Calculated properties

cobalt nitride Co8N in Fm-3m by DFT (r2SCAN) -> shear elastic modulus 100 GPa, Young's modulus E 261 GPa
P63/mmc MoS2(0001) on P-3m1 HfSe2(0001) by r2SCAN+rVV10 with HSE06 band edges -> valence band step from HfSe2 to MoS2 0.0336 eV, conduction band step from HfSe2 to MoS2 0.481 eV
Cmcm Sr2Ta2O7(010) on P21/c SrNb2O6(010) by r2SCAN+rVV10 with HSE06 band edges -> valence band step from SrNb2O6 to Sr2Ta2O7 0.0452 eV, conduction band step from SrNb2O6 to Sr2Ta2O7 -0.108 eV
P63/mcm Y5Si3(10-10)/Fm-3m MgO(100) interface by r2SCAN+rVV10 (remark: this method failed a lab check: work of separation) -> work of separation 0.764 J/m²
HfC on BeTe(001) by r2SCAN with HSE06 band edges (remark: this method failed a lab check: a barrier's change between two contacts on one III–V crystal; this method failed a lab check: a barrier's change between two nitrides or other such compounds on Si or Ge) -> Schottky barrier height for electrons 0.822 eV, Schottky barrier height for holes 1.59 eV
interface between Ca and Ga2AsSb(001) by r2SCAN with HSE06 band edges (remark: this method failed a lab check: a barrier's change between two contacts on one III–V crystal; this method failed a lab check: a barrier's change between two nitrides or other such compounds on Si or Ge) -> Schottky barrier height for electrons -0.0972 eV, Schottky barrier height for holes 0.509 eV
P63/mmc Sc2O2S(0001) with a P63mc AlN(0001)A overlayer by r2SCAN+rVV10 with HSE06 band edges -> valence band step from Sc2O2S to AlN -1.50 eV, conduction band step from Sc2O2S to AlN 0.904 eV
intermetallic RuPtBe2 in Fm-3m by DFT (r2SCAN) -> heat of formation -0.53 eV per atom
I-4 Zr3Te(101)/Fd-3m C(110) Schottky contact, lattice match 2 by r2SCAN+rVV10 with HSE06 band edges (remark: this method failed a lab check: a barrier's change between two metals on one substrate) -> Schottky barrier height for electrons 4.34 eV, Schottky barrier height for holes 0.963 eV
Fm-3m YSb(100) on Fd-3m Ge(110), fit 2 by r2SCAN+rVV10 -> d_min (film–substrate) 2.72 Å, interface dipole Δ -0.472 eV
MgAl2Se4/MoTe2 bilayer by r2SCAN+rVV10 with HSE06 band edges -> conduction band step from MoTe2 to MgAl2Se4 0.425 eV
intermetallic Ir5Zn2GaAl2 in P4/mmm by DFT-PBEsol -> net magnetization 0.00 Bohr magnetons per atom
Fm-3m Al(110)/Pm-3m TlBr(110) Schottky contact by r2SCAN+rVV10 with HSE06 band edges (remark: this method failed a lab check: a barrier's change between two metals on one substrate) -> Schottky barrier height for electrons -0.210 eV, Schottky barrier height for holes 2.06 eV
1L WSSe (Se side down)/TiN(110) interface by r2SCAN+rVV10 -> unrelaxed interfacial cleavage energy 0.989 J/m², interfacial separation d_int 2.67 Å, contact work function 3.06 eV, ΔE_vac on adding the sheet 1.41 eV
Fm-3m LiBr(110)/P63/mmc InSe(0001) interface by r2SCAN+rVV10 -> work of separation 0.166 J/m², d_min (film–substrate) 3.54 Å, interface dipole Δ 0.154 eV
P-3m1 Ag2BaS2(10-11) on Fm-3m LiI(100) by r2SCAN+rVV10 -> work of separation 0.420 J/m², d_min (film–substrate) 2.47 Å, interface dipole Δ -0.150 eV
calcium beryllium nitride Ca2BeN2 in I4/mmm by G0W0@r2SCAN -> theoretical min. direct gap (G0W0, incl. SOC) 2.47 eV, lowest direct bandgap relative to the fundamental bandgap (one-shot GW with spin-orbit interaction) 0.08 eV
ZnxCd1−xSe (x = 0.25)/MgSe1−xTex (x = 0.25) heterostructure on a (001) InP substrate by HSE06 + spin-orbit coupling -> conduction band step from Zn0.25Cd0.75Se to MgSe0.75Te0.25 1.14 eV, valence band step from MgSe0.75Te0.25 to Zn0.25Cd0.75Se 0.190 eV, theoretical energy gap of Zn0.25Cd0.75Se 1.51 eV, theoretical energy gap of MgSe0.75Te0.25 2.84 eV
P-6m2 NbN(10-10)/I41/amd HfSiO4(110) interface by r2SCAN+rVV10 (remark: this method failed a lab check: work of separation) -> work of separation 1.29 J/m²
Pm-3m ScRh3(110)/Pmc21 AlGaN2(100) [wurtzite (11-20)] interface by r2SCAN+rVV10 -> d_min (film–substrate) 2.00 Å, interface dipole Δ -0.192 eV
InAs/Al0.5625Ga0.4375P0.1875Sb0.8125 heterostructure on a (001) InP substrate by HSE06 + spin-orbit coupling -> conduction band step from InAs to Al0.5625Ga0.4375P0.1875Sb0.8125 1.14 eV, valence band step from Al0.5625Ga0.4375P0.1875Sb0.8125 to InAs -0.272 eV, theoretical energy gap of InAs 0.319 eV, theoretical energy gap of Al0.5625Ga0.4375P0.1875Sb0.8125 1.18 eV
Fm-3m Rh(110)/Pm-3m Ca3BiN(110) interface by r2SCAN+rVV10 -> d_min (film–substrate) 2.10 Å, interface dipole Δ 2.69 eV
Fm-3m Au(111)/Fm-3m HgF2(111) Schottky contact, lattice match 2 by r2SCAN+rVV10 with HSE06 band edges (remark: this method failed a lab check: a barrier's change between two metals on one substrate) -> Schottky barrier height for electrons 0.0763 eV, Schottky barrier height for holes 2.41 eV
β-Al0.5In0.25Ga1.25O3/β-(AlxGa1−x)2O3 (x = 0.75) heterostructure on a (001) β-Al0.5Ga1.5O3 substrate by a dielectric-dependent hybrid + spin-orbit coupling (remark: this method failed a lab check: barrier for holes) -> valence band step from β-Al1.5Ga0.5O3 to β-Al0.5In0.25Ga1.25O3 0.370 eV